Calculated properties

| Formula | Space group | System | Theory | Result |
|---|---|---|---|---|
| Mn2PBr | Cm, #8 | -2% strain applied along the [100] axis | r2SCAN | density of states within about 0.4 eV of the Fermi level 0.194 states/eV per atom; largest spin moment on one atom 3.969 μB |
| HfW2N3 | P2/m, #10 | at 5 GPa | PBE | density of states within about 0.4 eV of the Fermi level 0.525 states/eV per atom |
| Ga6N3P2As | P3m1 | - | TPSS | density of states within about 0.4 eV of the Fermi level 0.072 states/eV per atom |
| Fe3C | Pnma, #62 | - | LDA | density of states within about 0.4 eV of the Fermi level 0.836 states/eV per atom; spin polarisation near the Fermi level -15.26 %; largest spin moment on one atom 1.966 μB |
| Mo2Si5C7 | R3m, #160 | biaxial ε∥ = +3%, (0001) plane | LAK | density of states within about 0.4 eV of the Fermi level 0.244 states/eV per atom |
| NaLiV4O8 | F-43m, #216 | - | AM05 | density of states within about 0.4 eV of the Fermi level 0.648 states/eV per atom; spin polarisation near the Fermi level 76.76 %; largest spin moment on one atom 1.328 μB |
| Zn2Cd3Sn3O8 | P4mm, #99 | at 3 GPa | vdW-DF-cx | density of states within about 0.4 eV of the Fermi level 0.223 states/eV per atom |
| WBiO4 | I41/a | - | WC | density of states within about 0.4 eV of the Fermi level 0.453 states/eV per atom |